DFT results

Li$_{2}$BiPuO$_{6}$ in R$\bar{3}$ | r²SCAN+U | size of the spin moment per plutonium atom with spin-orbit interaction included 1.20 Bohr magnetons
K$_{3}$Ac$_{2}$PuS$_{6}$ in C2/m | r²SCAN+rVV10 | size of the spin moment per plutonium atom with spin-orbit interaction included 4.59 Bohr magnetons | net spin magnetisation including spin-orbit coupling 4.86 μB per formula unit
Pu$_{2}$Ti$_{2}$O$_{7}$ in C2/m | r²SCAN+U | size of the spin moment per plutonium atom with spin-orbit interaction included 4.21 Bohr magnetons
Na$_{2}$PaSb$_{2}$Se$_{6}$ in C2/m | r²SCAN+rVV10 | size of the spin moment per protactinium atom with spin-orbit interaction included 0.89 Bohr magnetons | net spin magnetisation including spin-orbit coupling 0.93 μB per formula unit
Mn₄NiIrAl₂ in P-4m2, no. 115 | r²SCAN | size of the spin moment per nickel atom with spin-orbit interaction included 0.39 Bohr magnetons | net spin magnetisation including spin-orbit coupling 1.45 μB per formula unit
LiAgNpBr6 in P-31c | r²SCAN+rVV10 | size of the spin moment per neptunium atom with spin-orbit interaction included 2.83 Bohr magnetons | net spin magnetisation including spin-orbit coupling 2.88 μB per formula unit
CsCuCmS3 in Cmcm | r²SCAN+rVV10 | size of the spin moment per copper atom with spin-orbit interaction included 0.28 Bohr magnetons | Cm-site μ$_{spin}$ magnitude (incl. SO coupling) 6.34 Bohr magnetons | size of the spin moment per sulfur atom with spin-orbit interaction included 0.13 Bohr magnetons | net spin magnetisation including spin-orbit coupling 5.84 μB per formula unit
Ti$_{2}$RhPtGa$_{2}$ in P$\bar{6}$m2 | r²SCAN | size of the spin moment per titanium atom with spin-orbit interaction included 0.40 Bohr magnetons